Calculated properties

Ge_Hf near the a-HfO2/a-SiO2 interface, at a depth of 0.1 Å in amorphous HfO2 from interface 2, 7-fold coordinated by O | HSE (remark: one site in one model; includes a wider rearrangement of the stack; not converged with the cell's size; this method missed its lab check) | disproportionation energy U_eff for 2 D^q → D^(q+1) + D^(q−1), q = -1: -1.02 eV
N_O near the a-Al2O3/a-InGa3Zn2O8 interface, a-Al2O3 side, 1.8 Å from interface 1, local coordination 2 Al + 1 Ga | HISS (remark: one site in one model; includes a wider rearrangement of the stack; the same calculation in HSE06 missed its lab check) | disproportionation energy U_eff for 2 D^q → D^(q+1) + D^(q−1), q = +1: -0.17 eV
H interstitial near the GeO2–Ge(001) interface, bonded to 2 Ge (charge +1) or 1 Ge (charge -1), 7.7 Å into Ge from interface 2 | HISS (remark: one site in one model; its depth differs with its charge; the same calculation in HSE06 missed its lab check) | disproportionation energy U_eff for 2 D^q → D^(q+1) + D^(q−1), q = 0: -0.17 eV
substitutional carbon defect (C_Si) near the SiO2-on-SiC interface (4H polytype, (11-20) plane), a-SiO2 side, 0.6 Å from interface 2, local coordination 1 C + 3 O | TASK (remark: one site in one model; involves a charge that breaks a bond of the interface's own; the same calculation in HSE06 missed its lab check) | disproportionation energy U_eff for 2 D^q → D^(q+1) + D^(q−1), q = 0: 1.71 eV
Ga on Hf's site near the interface of amorphous HfO2 on amorphous In3GaZn2O8, 1.9 Å into the amorphous HfO2 from interface 1, at a site bonded to 8 O | HSE (remark: one site in one model; includes a wider rearrangement of the stack; involves a charge at which the stack's own anions bond to each other; not converged with the cell's size; this method missed its lab check) | disproportionation energy U_eff for 2 D^q → D^(q+1) + D^(q−1), q = 0: -1.05 eV
O_i in amorphous InGaZnO4 with a low mass density of 5.53 g/cm³, site whose relaxed q = 0 state is a peroxy group, bonds in Å: first O to Ga 1.87 and Zn 1.95, second O to Zn 1.96 and 2.19 | HSE06 (relaxed in HSE06) (remark: a learned potential made the glass; not checked against measurements, and a related check on crystals missed; one site in one model; includes a lasting rearrangement of the glass; the glass itself moved as HSE06 relaxed it) | effective Hubbard correlation energy U of the defect: 0.14 eV
an In vacancy near the interface of Al2O3 on cation-terminated In0.5Ga0.5As(001), 0.3 Å into the In0.5Ga0.5As from interface 2, the lower cation-terminated (001) face of In0.5Ga0.5As against Al2O3, at a site bonded to 2 As + 3 O | TASK (remark: one site in one model; includes a wider rearrangement of the stack; not converged with the cell's size; the same calculation in HSE06 missed its lab check) | disproportionation energy U_eff for 2 D^q → D^(q+1) + D^(q−1), q = -1: 1.60 eV | disproportionation energy U_eff for 2 D^q → D^(q+1) + D^(q−1), q = -2: -0.51 eV
nitrogen vacancy (V_N) in the vicinity of the Si2N2O/Si(001) interface, at a depth of 4.3 Å in amorphous Si2N2O from interface 1, 3-fold coordinated by Si | HSE (remark: one site in one model; this method missed its lab check) | disproportionation energy U_eff for 2 D^q → D^(q+1) + D^(q−1), q = 0: 0.74 eV